Computed values

Compound, System, Theory, Result
gaseous GeHBr, name: bromogermylene, ωB97M-V//ωB97X-D3(BJ), Ge 4p contribution to the orbital occupied by the extra electron at the optimized anion geometry 92 %; Br 4p contribution to the orbital occupied by the extra electron at the optimized anion geometry 7 %; √⟨r²⟩ of the excess-electron orbital at the anion's equilibrium structure 2.0 Å
gaseous GeH2Cl, name: chlorogermyl radical, ωB97M-V//ωB97X-D3(BJ), Ge 4p contribution to the orbital occupied by the extra electron at the optimized anion geometry 53 %; Ge 4s contribution to the orbital occupied by the extra electron at the optimized anion geometry 20 %; H 1s contribution to the orbital occupied by the extra electron at the optimized anion geometry 13 %; Cl 3p contribution to the orbital occupied by the extra electron at the optimized anion geometry 12 %; √⟨r²⟩ of the excess-electron orbital at the anion's equilibrium structure 1.9 Å
gaseous GeH2(GeH3), name: (germyl)dihydridogermanium, ωB97M-V//ωB97X-D3(BJ), Ge 4p contribution to the orbital occupied by the extra electron at the optimized anion geometry 69 %; Ge 4s contribution to the orbital occupied by the extra electron at the optimized anion geometry 20 %; H 1s contribution to the orbital occupied by the extra electron at the optimized anion geometry 10 %; √⟨r²⟩ of the excess-electron orbital at the anion's equilibrium structure 2.0 Å
gaseous Ge2, name: digermanium, ωB97M-V//ωB97X-D3(BJ), Ge 4p contribution to the orbital occupied by the extra electron at the optimized anion geometry 99 %; √⟨r²⟩ of the excess-electron orbital at the anion's equilibrium structure 2.1 Å
gaseous Ge(NH2), name: amidogermanium, ωB97M-V//ωB97X-D3(BJ), Ge 4p contribution to the orbital occupied by the extra electron at the optimized anion geometry 89 %; N 2p contribution to the orbital occupied by the extra electron at the optimized anion geometry 8 %; √⟨r²⟩ of the excess-electron orbital at the anion's equilibrium structure 2.2 Å